Crystal, System, Method, Remark, Result
Si(001)-(2×1) surface terminated with hydrogen except at the reaction site, "band of the Si-B stretch of BH2 bonded to Ge and Si (one mode per cell) at the reacting site after the step BH3(g) → BH2* + H* (at the two atoms of one dimer (bare Si and bare Ge)), 2.4 nm² supercell", r2SCAN+rVV10, "not checked against measurements; other bonds also changed, which the equation doesn't show; the product may have lower forms", "infrared intensity (per cell, field normal to the surface) 0.9 km/mol"
clean Si₀.₂₅Ge₀.₇₅(001)(2×1), "band of the wag of SiH2 bonded to two Si (mixed with the twist of SiH2 bonded to two Si; one mode per cell) at the reacting site after the step Si2H6(g) → Si2H5* + H* (at the two atoms of one dimer (bare Si and bare Si)), 2.5 nm² supercell", r2SCAN+rVV10, not checked against measurements; the product may have lower forms, "infrared intensity (per cell, field normal to the surface) 3.5 km/mol"
α-cristobalite SiO₂(101) with a single-silanol density of 4.9 nm⁻², "band of the Si-O stretch of OH bonded to Ru and Si (mixed with the bend of CH bonded to two C and Ru; one mode per cell) at the reacting site before the step O-Ru(C5H5)* + H2O + H2O → O-Ru(OH)* + CpH + H2O (earlier: RuCp2 binds at O-H and loses Cp as CpH), 1.6 nm² supercell", DFT (PBEsol), "not checked against measurements; rough, from few k-points", "infrared intensity (per cell, summed over both in-plane directions) 96 km/mol"
β-Si₃N₄(0001) covered with NH₂ (6.0 nm⁻²) and NH (6.0 nm⁻²), "band of the antisymmetric Si-N stretch of N bonded to Hf and two Si (one mode per cell) at the reacting site after the step N-H* + HfCl4 → N-HfCl3* + HCl, 1.5 nm² supercell", rev-vdW-DF2, not checked against measurements; the product may have lower forms, "infrared intensity (per cell, field normal to the surface) 53 km/mol"
"hydroxylated monoclinic HfO2(-111), with 2.3 terminal OH and 2.3 bridging OH per nm²", "band of the bend of OH bonded to two Hf (the 3rd highest in wavenumber of 5 such; 2 modes per cell) at the reacting site before the step O-H* + RuCp2 → O-Ru(C5H5)* + CpH, 1.3 nm² cell", rev-vdW-DF2, not checked against measurements, "infrared intensity (per cell, field normal to the surface) 6.8 km/mol"
amorphous InGaZnO₄ surface carrying 6.9 × 10¹⁴ OH/cm², "band of the symmetric C-H stretch of CH3 bonded to Al (one mode per cell) at the reacting site before the step O-AlMe(OiPr)* + H2O → O-Al(OH)(OiPr)* + CH4 (earlier: AlMe2(OiPr) monomer binds at O-H and loses Me as CH4), 1.2 nm² supercell", rev-vdW-DF2, "not checked against measurements; one small patch, and a learned potential made the glass", "infrared intensity (per cell, field normal to the surface) 8.4 km/mol"
clean (2 × 1) Ge(001) surface, "band of the Si-H stretch of SiH bonded to two Cl and Ge (one mode per cell) at the reacting site after the step SiH2Cl2(g) → SiHCl2* + H* (at the two atoms of one dimer (bare Ge and bare Ge)), 2.6 nm² supercell", DFT (PBEsol), not checked against measurements; the product may have lower forms, "infrared intensity (per cell, field normal to the surface) 0.9 km/mol"
"Ir(111) with 0.25 ML of O in fcc hollows, (2×2)", "band of the Ir-H stretch of IrH bonded to 9 Ir (one mode per cell) at the reacting site after the step Pt(MeCp)Me3 → C9H15Pt* + H* (Pt(MeCp)Me3 dissociates at a C-H bond of the ring's methyl), 1.0 nm² supercell", rev-vdW-DF2, not checked against measurements; the product may have lower forms, "infrared intensity (per cell, field normal to the surface) 0.7 km/mol"